Relaxed structures from a DFT study of these cases, among others:
- the reaction Mg(C2H5)* + F* + C2H6(g) → Mg(C2H5)2* + HF(g) at a top Mg atom (originally bonded to 5 F) on MgF2(110)
- the reaction Mg(C2H5)2* → Mg vacancy + Mg(C2H5)2(g) at a top Mg atom (originally bonded to 5 F) on MgF2(110)
- the reaction Mg* + 2 F* → Mg vacancy + MgF2(g) at a top Mg atom (originally bonded to 5 F) on MgF2(110)
- the reaction Mg* + 2 F* + 2 C2H6(g) → Mg vacancy + Mg(C2H5)2(g) + 2 HF(g) at a top Mg atom (originally bonded to 5 F) on MgF2(110)
- the vacancy left by removing a top Mg atom (originally bonded to 5 F) and 2 F on MgF2(110)
- the etch reaction MgF2(s) + 2 C2H6(g) → Mg(C2H5)2(g) + 2 HF(g) of bulk MgF2 (P42/mnm)
- the reaction Mg(C2H5)* + F* + Zn(C2H5)2(g) → Mg(C2H5)2* + ZnF(C2H5)(g) at a top Mg atom (originally bonded to 5 F) on MgF2(110)
- the reaction Mg* + 2 F* + 2 Zn(C2H5)2(g) → Mg vacancy + Mg(C2H5)2(g) + 2 ZnF(C2H5)(g) at a top Mg atom (originally bonded to 5 F) on MgF2(110)

They can include metastable forms and reference structures, such as a clean host or a free molecule. Learned potentials proposed many of the starting structures, and made any amorphous part.

A slab (C4F94H10Mg48), relaxed in r2SCAN+rVV10 with the first 40 atoms held:
156
Lattice="13.0206 0 0 6.5103 12.1487 0 0 0 30" pbc="T T F"
F 0.002 -0.001 6
F 6.512 -0.001 6
F 6.512 3.036 6
F 13.023 3.036 6
F 6.512 6.074 6
F 13.022 6.073 6
F 6.512 9.111 6
F 13.022 9.111 6
Mg 6.51 1.518 7.135
Mg 13.02 1.518 7.135
Mg 6.51 4.555 7.135
Mg 13.02 4.555 7.135
Mg 6.51 7.592 7.135
Mg 13.02 7.592 7.135
Mg 6.51 10.629 7.135
Mg 13.02 10.629 7.135
F 2.028 1.517 7.167
F 4.482 1.518 7.162
F 8.538 1.517 7.167
F 10.992 1.518 7.162
F 4.481 4.555 7.162
F 8.538 4.554 7.167
F 10.992 4.554 7.162
F 15.048 4.555 7.167
F 4.481 7.592 7.163
F 8.538 7.591 7.167
F 10.992 7.591 7.162
F 15.048 7.592 7.167
F 8.538 10.629 7.167
F 10.992 10.629 7.162
F 15.048 10.629 7.167
F 17.503 10.629 7.162
Mg 3.255 -0.001 7.346
Mg 9.765 -0.001 7.346
Mg 3.255 3.036 7.346
Mg 9.765 3.036 7.346
Mg 3.255 6.074 7.346
Mg 9.765 6.073 7.346
Mg 9.765 9.11 7.346
Mg 16.275 9.111 7.346
F 6.499 3.037 8.541
F 6.493 6.075 8.543
F 13.002 6.07 8.549
F 6.488 9.114 8.546
F 12.997 9.107 8.546
F 13.004 12.147 8.542
F 13.004 0.002 8.551
F 13.003 3.035 8.553
F 3.292 0.016 9.268
F 9.821 0.001 9.253
F 3.298 3.036 9.284
F 9.821 3.037 9.254
F 3.292 6.055 9.27
F 9.817 6.078 9.255
F 9.806 9.119 9.257
F 16.318 9.098 9.253
F 7.839 1.51 10.448
F 7.838 4.567 10.447
Mg 0.035 0.002 10.528
F 1.316 1.518 10.485
Mg 9.79 1.518 10.524
Mg 6.555 3.037 10.511
Mg 13.065 3.037 10.534
Mg 9.788 4.56 10.519
F 14.334 4.556 10.485
Mg 6.537 6.075 10.517
Mg 13.048 6.069 10.526
F 7.828 7.602 10.464
Mg 9.78 7.598 10.524
F 14.324 7.593 10.49
Mg 16.281 7.574 10.542
Mg 6.524 9.108 10.523
Mg 13.034 9.113 10.522
F 7.818 10.624 10.486
Mg 9.774 10.639 10.535
F 14.337 10.619 10.457
Mg 16.291 10.626 10.515
Mg 13.05 12.146 10.516
Mg 3.277 1.528 10.586
F 5.241 1.527 10.588
F 11.752 1.527 10.609
Mg 3.275 4.543 10.589
F 5.24 4.545 10.591
F 11.748 4.543 10.598
F 5.225 7.584 10.579
F 11.739 7.582 10.582
F 11.735 10.639 10.573
F 18.254 10.643 10.585
F 9.726 -0.001 11.792
F 9.725 3.045 11.79
F 9.733 6.075 11.799
F 16.191 6.073 11.834
F 9.742 9.108 11.799
F 16.245 9.118 11.775
F 9.686 12.133 11.824
F 3.115 3.035 11.89
F 0.153 0.042 12.53
F 6.782 3.039 12.473
F 13.134 6.024 12.524
F 6.698 6.106 12.487
F 6.613 9.116 12.503
F 13.093 9.111 12.501
F 13.21 12.108 12.484
F 13.208 3.042 12.559
F 4.651 1.497 13.451
F 4.624 4.564 13.475
F 11.001 1.534 13.733
Mg 9.761 3.044 13.693
Mg 9.775 6.092 13.707
Mg 9.794 9.127 13.708
Mg 16.302 9.093 13.677
Mg 16.307 12.132 13.701
Mg 3.361 0.035 13.752
Mg 6.578 1.509 13.843
Mg 6.555 4.56 13.847
F 11.002 4.563 13.79
Mg 3.342 6.04 13.78
F 4.539 7.611 13.778
F 11.029 7.596 13.82
F 11.053 10.614 13.825
F 17.54 10.608 13.753
Mg 12.97 1.509 13.916
Mg 3.462 3.014 13.852
Mg 12.988 4.564 13.93
Mg 6.545 7.595 13.91
Mg 13.064 7.598 13.899
F 15.076 7.595 13.861
Mg 6.544 10.614 13.903
Mg 13.072 10.622 13.915
F 8.585 1.517 14.017
F 8.571 4.561 14.019
F 8.576 7.606 13.986
F 8.578 10.637 13.96
F 15.099 10.619 13.98
F 6.476 0.017 15.021
F 6.296 3.031 14.974
F 12.839 3.031 15.049
F 6.425 6.054 15.022
F 19.28 12.13 15.034
F 12.95 6.082 15.052
F 6.489 9.11 15.056
F 13.032 9.102 15.057
C 2.401 1.388 15.171
H 1.685 0.575 15.344
C 2.548 4.648 15.334
H 1.844 2.229 15.582
H 3.19 3.843 15.74
H 14.59 4.379 15.728
H 4.163 0.199 15.929
H 4.029 6.232 15.938
H 15.332 6.707 16.095
C 3.579 1.104 16.158
H 4.335 1.896 16.176
C 16.034 5.876 16.18
H 3.22 0.97 17.18
H 3.069 5.624 17.24

A slab (C4F94H10Mg48), relaxed in r2SCAN+rVV10 with the first 40 atoms held:
156
Lattice="13.0206 0 0 6.5103 12.1487 0 0 0 30" pbc="T T F"
F 0.002 -0.001 6
F 6.512 -0.001 6
F 6.512 3.036 6
F 13.023 3.036 6
F 6.512 6.074 6
F 13.022 6.073 6
F 6.512 9.111 6
F 13.022 9.111 6
Mg 6.51 1.518 7.135
Mg 13.02 1.518 7.135
Mg 6.51 4.555 7.135
Mg 13.02 4.555 7.135
Mg 6.51 7.592 7.135
Mg 13.02 7.592 7.135
Mg 6.51 10.629 7.135
Mg 13.02 10.629 7.135
F 2.028 1.517 7.167
F 4.482 1.518 7.162
F 8.538 1.517 7.167
F 10.992 1.518 7.162
F 4.481 4.555 7.162
F 8.538 4.554 7.167
F 10.992 4.554 7.162
F 15.048 4.555 7.167
F 4.481 7.592 7.163
F 8.538 7.591 7.167
F 10.992 7.591 7.162
F 15.048 7.592 7.167
F 8.538 10.629 7.167
F 10.992 10.629 7.162
F 15.048 10.629 7.167
F 17.503 10.629 7.162
Mg 3.255 -0.001 7.346
Mg 9.765 -0.001 7.346
Mg 3.255 3.036 7.346
Mg 9.765 3.036 7.346
Mg 3.255 6.074 7.346
Mg 9.765 6.073 7.346
Mg 9.765 9.11 7.346
Mg 16.275 9.111 7.346
F 6.499 3.037 8.541
F 6.492 6.075 8.544
F 6.489 9.114 8.547
F 12.998 9.107 8.546
F 13.004 12.147 8.542
F 13.004 0.002 8.55
F 13.004 3.035 8.554
F 13.002 6.07 8.55
F 3.29 0.015 9.268
F 9.82 0.001 9.253
F 3.297 3.036 9.284
F 9.82 3.037 9.255
F 3.291 6.055 9.271
F 9.817 6.077 9.255
F 9.805 9.118 9.257
F 16.317 9.097 9.254
F 7.838 1.51 10.449
F 7.837 4.566 10.447
Mg 0.033 0.002 10.528
F 1.316 1.518 10.486
Mg 9.789 1.518 10.525
Mg 6.554 3.037 10.511
Mg 13.065 3.037 10.536
Mg 9.787 4.56 10.52
F 14.334 4.556 10.486
Mg 6.536 6.075 10.519
Mg 13.048 6.07 10.528
F 7.827 7.601 10.467
Mg 9.779 7.598 10.524
F 14.325 7.593 10.492
Mg 16.281 7.574 10.543
Mg 6.523 9.108 10.523
Mg 13.034 9.113 10.522
F 7.818 10.625 10.486
Mg 9.773 10.64 10.535
F 14.337 10.619 10.457
Mg 16.291 10.626 10.515
Mg 13.05 12.146 10.516
Mg 3.276 1.528 10.584
F 5.24 1.526 10.585
F 11.751 1.528 10.609
Mg 3.274 4.543 10.588
F 5.238 4.544 10.59
F 11.748 4.543 10.599
F 5.224 7.583 10.577
F 11.739 7.582 10.58
F 11.735 10.639 10.57
F 18.253 10.642 10.582
F 9.723 3.045 11.79
F 9.734 6.076 11.798
F 16.198 6.07 11.835
F 9.743 9.11 11.798
F 16.247 9.118 11.777
F 9.689 12.134 11.824
F 16.237 12.146 11.791
F 3.115 3.035 11.889
F 0.15 0.043 12.529
F 6.772 3.04 12.473
F 13.136 6.026 12.526
F 6.686 6.103 12.489
F 6.608 9.115 12.503
F 13.09 9.113 12.502
F 13.205 12.109 12.484
F 13.213 3.042 12.563
F 4.65 1.502 13.46
F 4.617 4.556 13.505
Mg 3.362 0.034 13.75
F 11.001 1.532 13.731
Mg 9.763 3.046 13.694
Mg 9.782 6.092 13.706
Mg 9.791 9.127 13.706
Mg 16.302 9.093 13.679
Mg 16.306 12.131 13.699
Mg 6.58 1.511 13.844
Mg 3.44 3.008 13.85
F 11.006 4.562 13.784
Mg 3.336 6.038 13.78
F 4.535 7.609 13.784
F 11.028 7.601 13.814
F 11.051 10.615 13.833
F 17.54 10.609 13.758
Mg 12.968 1.511 13.917
Mg 6.557 4.559 13.852
Mg 12.997 4.567 13.937
Mg 6.544 7.594 13.912
Mg 13.061 7.601 13.898
F 15.072 7.596 13.858
Mg 6.544 10.616 13.902
F 8.576 10.635 13.949
Mg 13.071 10.623 13.915
F 8.587 1.514 14.01
F 8.574 4.566 14.01
F 8.576 7.604 13.981
F 15.098 10.618 13.976
F 6.477 0.017 15.022
F 6.338 3.032 14.981
F 6.43 6.055 15.026
F 19.295 12.133 15.034
F 12.824 3.032 15.053
F 12.93 6.09 15.055
F 6.493 9.112 15.056
F 13.033 9.104 15.057
C 2.402 1.383 15.18
C 2.505 4.643 15.319
H 1.742 0.526 15.362
H 1.786 2.19 15.578
H 3.127 3.825 15.727
H 14.544 4.391 15.719
H 4.023 6.19 15.928
H 4.217 0.309 15.961
H 15.338 6.706 16.089
C 3.598 1.194 16.167
H 4.319 2.018 16.154
C 16.02 5.858 16.169
H 3.25 1.084 17.196
H 3.05 5.6 17.228

A slab (C4F94H10Mg48), relaxed in r2SCAN+rVV10 with the first 40 atoms held:
156
Lattice="13.0206 0 0 6.5103 12.1487 0 0 0 30" pbc="T T F"
F 0.002 -0.001 6
F 6.512 -0.001 6
F 6.512 3.036 6
F 13.023 3.036 6
F 6.512 6.074 6
F 13.022 6.073 6
F 6.512 9.111 6
F 13.022 9.111 6
Mg 6.51 1.518 7.135
Mg 13.02 1.518 7.135
Mg 6.51 4.555 7.135
Mg 13.02 4.555 7.135
Mg 6.51 7.592 7.135
Mg 13.02 7.592 7.135
Mg 6.51 10.629 7.135
Mg 13.02 10.629 7.135
F 2.028 1.517 7.167
F 4.482 1.518 7.162
F 8.538 1.517 7.167
F 10.992 1.518 7.162
F 4.481 4.555 7.162
F 8.538 4.554 7.167
F 10.992 4.554 7.162
F 15.048 4.555 7.167
F 4.481 7.592 7.163
F 8.538 7.591 7.167
F 10.992 7.591 7.162
F 15.048 7.592 7.167
F 8.538 10.629 7.167
F 10.992 10.629 7.162
F 15.048 10.629 7.167
F 17.503 10.629 7.162
Mg 3.255 -0.001 7.346
Mg 9.765 -0.001 7.346
Mg 3.255 3.036 7.346
Mg 9.765 3.036 7.346
Mg 3.255 6.074 7.346
Mg 9.765 6.073 7.346
Mg 9.765 9.11 7.346
Mg 16.275 9.111 7.346
F 6.511 0.001 8.545
F 6.51 3.037 8.545
F 13.016 3.035 8.545
F 13.015 6.071 8.545
F 13.019 9.111 8.548
F 6.504 6.075 8.55
F 6.508 9.111 8.55
F 6.513 12.146 8.55
F 3.265 0.014 9.272
F 3.257 3.036 9.276
F 9.767 3.036 9.253
F 3.248 6.059 9.272
F 9.764 6.081 9.254
F 9.755 9.128 9.259
F 16.289 9.094 9.259
F 16.281 12.14 9.254
Mg 0.021 0.002 10.53
F 1.307 1.527 10.523
F 7.814 1.528 10.521
Mg 9.769 1.512 10.52
F 11.725 1.502 10.527
Mg 6.512 3.043 10.516
Mg 13.02 3.03 10.516
F 5.204 4.545 10.526
F 11.718 4.545 10.523
F 7.806 4.571 10.524
Mg 9.762 4.561 10.52
F 14.304 4.559 10.549
Mg 6.49 6.07 10.531
Mg 13.004 6.077 10.518
F 5.213 7.596 10.534
Mg 9.759 7.605 10.524
F 11.714 7.605 10.507
F 14.318 7.58 10.541
Mg 6.511 9.111 10.527
Mg 13.021 9.111 10.529
F 7.808 10.626 10.532
F 11.724 10.641 10.543
F 14.327 10.616 10.504
Mg 16.283 10.616 10.524
Mg 13.038 12.144 10.518
Mg 3.271 1.526 10.574
F 5.228 1.513 10.551
Mg 3.24 4.546 10.575
F 7.8 7.582 10.551
Mg 16.276 7.57 10.551
F 18.242 10.64 10.553
Mg 9.766 10.651 10.55
F 9.765 3.036 11.783
F 9.776 6.082 11.793
F 9.768 9.12 11.799
F 16.272 9.101 11.798
F 16.264 12.14 11.793
F 3.19 0.01 11.853
F 3.255 3.036 11.862
F 3.32 6.063 11.853
F 0.084 0.031 12.535
F 12.984 2.961 12.497
F 6.55 3.112 12.497
F 6.429 6.042 12.535
F 12.927 6.102 12.488
F 6.512 9.111 12.513
F 13.023 9.111 12.511
F 13.117 12.119 12.488
F 4.591 1.565 13.585
F 14.943 4.507 13.587
Mg 9.765 3.037 13.685
Mg 9.774 6.104 13.701
Mg 16.281 9.071 13.705
Mg 9.762 9.15 13.706
Mg 16.27 12.117 13.701
Mg 3.325 0.066 13.802
Mg 6.542 1.517 13.843
Mg 3.257 3.036 13.838
Mg 12.992 4.555 13.843
Mg 16.208 6.007 13.803
F 8.539 7.628 13.815
F 17.505 10.593 13.813
F 8.544 1.509 13.873
F 10.958 1.513 13.852
Mg 12.924 1.504 13.924
Mg 6.607 4.569 13.926
F 8.574 4.56 13.854
F 10.988 4.563 13.872
F 4.48 7.553 13.948
Mg 6.511 7.603 13.917
F 10.985 7.618 13.939
Mg 13.012 7.595 13.921
F 15.027 7.587 13.854
Mg 6.512 10.618 13.917
F 11.017 10.634 13.853
Mg 13.032 10.626 13.921
F 15.06 10.603 13.941
F 8.543 10.669 13.95
F 6.474 0.026 15.026
F 6.578 3.023 15.02
F 12.956 3.049 15.019
F 13.059 6.046 15.026
F 6.767 6.099 15.056
F 6.511 9.111 15.067
F 13.021 9.11 15.069
F 19.276 12.123 15.054
C 2.358 1.477 15.255
C 4.157 4.595 15.255
H 1.422 0.996 15.539
H 5.095 5.071 15.54
H 2.187 2.486 15.661
H 4.322 3.586 15.662
H 15.886 6.307 15.966
H 10.159 11.917 15.973
H 4.4 1.333 16.149
C 3.433 0.83 16.186
H 15.138 4.743 16.152
C 3.084 5.247 16.184
H 3.099 0.823 17.225
H 3.42 5.26 17.222

A slab (C4F94H10Mg48), relaxed in r2SCAN+rVV10 with the first 40 atoms held:
156
Lattice="13.0206 0 0 6.5103 12.1487 0 0 0 30" pbc="T T F"
F 0.002 -0.001 6
F 6.512 -0.001 6
F 6.512 3.036 6
F 13.023 3.036 6
F 6.512 6.074 6
F 13.022 6.073 6
F 6.512 9.111 6
F 13.022 9.111 6
Mg 6.51 1.518 7.135
Mg 13.02 1.518 7.135
Mg 6.51 4.555 7.135
Mg 13.02 4.555 7.135
Mg 6.51 7.592 7.135
Mg 13.02 7.592 7.135
Mg 6.51 10.629 7.135
Mg 13.02 10.629 7.135
F 2.028 1.517 7.167
F 4.482 1.518 7.162
F 8.538 1.517 7.167
F 10.992 1.518 7.162
F 4.481 4.555 7.162
F 8.538 4.554 7.167
F 10.992 4.554 7.162
F 15.048 4.555 7.167
F 4.481 7.592 7.163
F 8.538 7.591 7.167
F 10.992 7.591 7.162
F 15.048 7.592 7.167
F 8.538 10.629 7.167
F 10.992 10.629 7.162
F 15.048 10.629 7.167
F 17.503 10.629 7.162
Mg 3.255 -0.001 7.346
Mg 9.765 -0.001 7.346
Mg 3.255 3.036 7.346
Mg 9.765 3.036 7.346
Mg 3.255 6.074 7.346
Mg 9.765 6.073 7.346
Mg 9.765 9.11 7.346
Mg 16.275 9.111 7.346
F 13.002 0.003 8.548
F 6.498 3.036 8.54
F 6.491 6.075 8.542
F 13.004 6.071 8.55
F 6.49 9.114 8.546
F 13 9.107 8.547
F 13.002 12.146 8.542
F 13.004 3.038 8.551
F 3.293 0.021 9.267
F 3.296 3.039 9.288
F 9.819 3.036 9.253
F 3.291 6.052 9.273
F 9.82 6.075 9.254
F 9.807 9.119 9.253
F 16.316 9.097 9.257
F 16.328 12.142 9.254
F 7.836 1.505 10.445
F 7.837 4.566 10.444
Mg 0.028 0.003 10.524
F 1.314 1.518 10.482
Mg 9.787 1.513 10.518
Mg 6.554 3.036 10.51
Mg 13.063 3.037 10.529
Mg 9.788 4.557 10.522
F 14.335 4.557 10.487
Mg 6.537 6.075 10.515
Mg 13.053 6.072 10.527
F 7.828 7.6 10.462
Mg 9.782 7.597 10.521
F 14.33 7.593 10.49
Mg 16.286 7.574 10.543
Mg 6.526 9.109 10.523
Mg 13.038 9.113 10.524
F 7.816 10.63 10.482
Mg 9.772 10.644 10.527
F 14.338 10.621 10.462
Mg 16.291 10.62 10.522
Mg 13.046 12.146 10.516
Mg 3.275 1.536 10.59
F 5.238 1.529 10.587
F 11.748 1.529 10.596
Mg 3.274 4.539 10.599
F 5.238 4.543 10.593
F 11.75 4.548 10.603
F 5.226 7.586 10.573
F 11.744 7.582 10.584
F 11.735 10.636 10.573
F 18.251 10.639 10.581
F 9.719 3.03 11.783
F 9.731 6.075 11.793
F 16.208 6.076 11.841
F 9.736 9.115 11.781
F 16.243 9.111 11.795
F 9.692 12.14 11.819
F 16.248 12.144 11.795
F 3.105 3.034 11.91
F 0.126 0.05 12.52
F 6.783 3.038 12.467
F 13.199 3.039 12.549
F 13.168 6.037 12.529
F 6.679 6.106 12.483
F 6.603 9.117 12.502
F 13.121 9.112 12.507
F 13.194 12.11 12.487
F 4.639 1.52 13.472
F 4.635 4.527 13.523
Mg 3.365 0.033 13.741
Mg 9.741 3.033 13.685
F 11 4.529 13.727
Mg 9.812 6.094 13.703
F 11.031 7.628 13.745
Mg 9.786 9.13 13.686
Mg 16.298 9.086 13.702
Mg 16.303 12.126 13.703
Mg 6.571 1.518 13.842
F 10.998 1.528 13.775
Mg 6.581 4.562 13.843
Mg 3.373 6.025 13.776
F 4.546 7.61 13.791
F 11.048 10.616 13.83
F 17.542 10.613 13.798
Mg 12.97 1.522 13.912
Mg 3.411 3.018 13.903
Mg 12.967 4.575 13.909
Mg 6.559 7.598 13.912
Mg 13.057 7.609 13.906
Mg 6.554 10.625 13.904
F 8.573 10.632 13.901
Mg 13.065 10.628 13.919
F 8.578 1.496 13.994
F 8.588 4.577 14.002
F 8.588 7.6 13.977
F 15.087 7.569 13.962
F 15.093 10.616 13.982
F 6.447 0.025 15.023
F 12.893 0.004 15.035
F 6.414 3.041 14.985
F 12.878 3.054 15.041
F 6.463 6.056 15.019
F 12.726 6.1 15.031
F 6.51 9.117 15.055
F 13.019 9.111 15.062
C 15.421 4.697 15.244
C 2.484 1.334 15.279
H 14.485 5.214 15.466
H 2.164 0.317 15.558
H 1.617 1.891 15.633
H 2.207 3.727 15.706
H 3.641 6.453 15.939
H 4.178 2.631 16.038
H 4.492 0.937 16.137
H 4.434 4.914 16.15
C 3.683 1.667 16.219
C 3.453 5.391 16.171
H 3.112 5.408 17.208
H 3.372 1.697 17.267
